Calculated properties

HSE06 gives Ce₂Ir₃PdSi₄ (space group No. 115) (at 2.5 GPa) a computed bandgap of 0.00 eV. SCAN predicts that Sc₂Si₄O₁₁ (space group No. 2) has an effective mass of electrons of 1.53 m0.